crystal, symmetry, case, functional, WF [eV]
Nb2Se, C2/m, (001) surface, DFT (PBEsol), 3.64
SmIr3B2, P6/mmm, (10-11) surface, DFT (r2SCAN), 3.99
BaAu2In2(013) surface, "Pnma, No. 62", -, DFT (r2SCAN), 3.35
Mg2PdCu3, R-3m, (11-23) surface, DFT (r2SCAN), 4.11